Computed values

formula & symmetry & system & theory & remark & result \\
\hline
Hg3Sn3S2Te4 & P4mm, No. 99 & - & TASK & - & density of states within about 0.4 eV of the Fermi level 0.271 states/eV per atom \\
Ni9GeSb2 & P4/mmm, No. 123 & under uniaxial strain of -3% in the [001] direction, other dimensions fixed & LDA & - & density of states within about 0.4 eV of the Fermi level 0.655 states/eV per atom \\
Al2W2O7 & C2/m, No. 12 & fixed Al2Hf2O7 cell & r²SCAN & - & density of states within about 0.4 eV of the Fermi level 0.492 states/eV per atom \\
Sn8GePb7 & P-4 & at 1 GPa & AM05 & - & density of states within about 0.4 eV of the Fermi level 0.176 states/eV per atom \\
TaNb3S8 & Imm2 & at 3 GPa & r2SCAN+D3(BJ) & - & density of states within about 0.4 eV of the Fermi level 0.646 states/eV per atom \\
Zr10CrW & P-1, No. 2 & under biaxial strain of -1.6% in the (001) plane & HISS & - & density of states within about 0.4 eV of the Fermi level 0.916 states/eV per atom \\
Cr8N & P42/mnm, No. 136 & fixed V8N cell & HSE06 & - & density of states within about 0.4 eV of the Fermi level 0.590 states/eV per atom \\
Mn3Au11 & C2/m, No. 12 & - & PBEsol & - & density of states within about 0.4 eV of the Fermi level 0.321 states/eV per atom; spin polarisation near the Fermi level -11.30 %; largest spin moment on one atom 3.917 μB \\
Y6Ir4AgAu & I4/mmm, No. 139 & - & r²SCAN & - & density of states within about 0.4 eV of the Fermi level 0.544 states/eV per atom \\
Hf2Ta3Al6 & Cmmm, No. 65 & - & PBEsol & - & density of states within about 0.4 eV of the Fermi level 0.535 states/eV per atom \\
Pt7GeSi6 & P4/mmm & on the lattice of Co7GeSi6 & r²SCAN & - & density of states within about 0.4 eV of the Fermi level 0.225 states/eV per atom \\
Ti4MoGeSi2 & Cmcm, No. 63 & - & HISS & - & density of states within about 0.4 eV of the Fermi level 0.473 states/eV per atom \\
Hf3RuCo2 & P-3m1, No. 164 & - & TASK & - & density of states within about 0.4 eV of the Fermi level 0.359 states/eV per atom; spin polarisation near the Fermi level 57.10 %; largest spin moment on one atom 1.478 μB \\
WNb3S7Te & Pm & - & LDA & - & density of states within about 0.4 eV of the Fermi level 0.614 states/eV per atom \\
CoRh2Te2Se2 & Imma, No. 74 & - & r²SCAN & doubtful: the average over energy may be far from the value at the Fermi level itself, and can even change the other way & density of states within about 0.4 eV of the Fermi level 0.610 states/eV per atom \\
HfTi2N3 & P21/m, No. 11 & - & HSEsol & - & density of states within about 0.4 eV of the Fermi level 0.288 states/eV per atom \\
Ti2ZrMoSe8 & C2/m, No. 12 & - & LDA & - & density of states within about 0.4 eV of the Fermi level 0.541 states/eV per atom; spin polarisation near the Fermi level 6.57 %; largest spin moment on one atom 0.716 μB \\
Ir2NbVO8 & Pmmm, No. 47 & - & PBEsol & - & density of states within about 0.4 eV of the Fermi level 0.440 states/eV per atom; spin polarisation near the Fermi level 26.41 %; largest spin moment on one atom 0.812 μB \\
Zr2Sn3Se10 & C2/m, No. 12 & under uniaxial strain of +1.6% in the [010] direction, other dimensions fixed & LDA & - & density of states within about 0.4 eV of the Fermi level 0.166 states/eV per atom; energy relative to the unstrained cell 2.271 meV/atom; uniaxial stress, positive in tension 1.795 GPa \\
LaRuMnSi2 & F222, No. 22 & - & PBEsol & - & density of states within about 0.4 eV of the Fermi level 0.718 states/eV per atom; spin polarisation near the Fermi level -30.51 %; largest spin moment on one atom 2.066 μB; energy relative to the I-4m2 order 19.75 meV/atom \\
SnPt3Te8 & P-3m1 & +2% biaxial strain in the (0001) plane & HSE06+D3(BJ) & - & density of states within about 0.4 eV of the Fermi level 0.284 states/eV per atom \\
Y5TiZn6 & Immm, No. 71 & - & HSE06 & - & density of states within about 0.4 eV of the Fermi level 0.627 states/eV per atom \\
TiMo2TaS8 & P-6m2, No. 187 & +0.8% axial strain in the [1-100] direction & HSE06+D3(BJ) & doubtful: the run may have ended in a false, metastable or unconverged electronic or spin state & density of states within about 0.4 eV of the Fermi level 0.176 states/eV per atom \\
Ni10AlGaAs2 & I4/mmm, No. 139 & - & SCAN & doubtful: the average over energy may be far from the value at the Fermi level itself, and can even change the other way & density of states within about 0.4 eV of the Fermi level 0.401 states/eV per atom \\